Simulation summary

| compound | case | method | remark | result |
|---|---|---|---|---|
| adsorbed Hf monomer on clean NiSi(010) (Miller indices referred to the Pnma cell with shortest edge b) | - | rev-vdW-DF2 | the same calculation in r2SCAN+rVV10 missed its lab check on barriers; a lower route may have been missed; a lower site may have been missed; the adatom is metastable, as it's lower once it enters or rearranges the surface; it may sink or react before it hops; the thin slab distorts; the surface is metastable, as it has a lower form | hopping barrier along the easiest diffusion direction 1.703 eV |
| the reaction Ni(dmap)2* → Ni(CH3N(CH3)CH2C(CH3)O)(dmap)* + H* on Al/Ni-terminated NiAl(110) precovered with 12.2 Al per nm² | 1.64 nm² cell, dmap: 1-dimethylamino-2-propoxide | harmonic transition-state theory on optB88-vdW//rev-vdW-DF2 | the same calculation in rev-vdW-DF2 missed its lab check on clean surfaces' barriers; only an estimate, as no saddle converged; may be too fast, as any rise to the separated fragments isn't counted; further bonds break past the saddle | decadic logarithm of the forward rate coefficient in s⁻¹ at 200 °C 0.0; decadic logarithm of the forward rate coefficient in s⁻¹ at 300 °C 2.5; decadic logarithm of the forward rate coefficient in s⁻¹ at 400 °C 4.3; log10 of the reactive uptake coefficient per gas-surface collision at T = 300 °C 0.0 |
| 4H-carborundum | substitutional phosphorus impurity at the carbon site paired with a substitutional titanium impurity at the silicon site, 4H polytype, charge 0, spin 1/2, on the quasi-cubic site of C and the quasi-cubic site of Si, about Cs symmetry, nucleus: Si with 3 C at 1.86 to 1.87 Å and 1 P at 2.15 Å, 3.76 Å from the atom with the most spin, mean of 2 alike | DD-PBE0 on HSE06 geometries | not fully relaxed; the isotropic part lacks core polarization | isotropic hyperfine interaction with the ²⁹Si nucleus -22.6 MHz; anisotropic part b of the silicon-29 hyperfine interaction (where A∥ = a + 2b) -1.48 MHz |
| β-phase ZrF4(-111) | ligand transfer F* + Al(CH3)3 → CH3* + AlF(CH3)2, which hands CH3 to a top Zr atom (originally bonded to 6 F), A = 1.80 nm² per surface cell | RPBE//r²SCAN+rVV10 | not checked against measurements | adsorption energy before reaction (negative if bound) 0.31 eV; net reaction energy including product desorption, relative to the separated reactants 0.47 eV; reaction energy with products still adsorbed, relative to the separated reactants 0.07 eV; E_des of the gaseous product 0.40 eV |